First-principles data

Calculations on Th3MnSb4N2 in P4/nmm with r2SCAN yield a V/N of 24.5 A^3/atom.
Calculations on Ti2AlB2 in Cmmm with r2SCAN yield a V/N of 11.3 A^3/atom.